loss of one H atom from adsorbed BH3 to the Rh(211) surface, leaving BH2* and H*, at a boron precoverage of 10.3 atoms per nm², supercell area of 1.07 nm² by harmonic transition-state theory on r2SCAN+rVV10//rev-vdW-DF2 (remark: the same calculation in rev-vdW-DF2 missed its lab check on clean surfaces' barriers; the slab's lower magnetic state isn't used) -> log10 of the forward rate constant in s⁻¹ at 200 °C 10.4, log10 of the forward rate constant in s⁻¹ at 300 °C 10.9, log10 of the forward rate constant in s⁻¹ at 400 °C 11.4, log10 of the backward rate constant in site⁻¹ s⁻¹ at 300 °C and unit coverages 6.8, log10 of the reactive sticking coefficient at 300 °C 0.0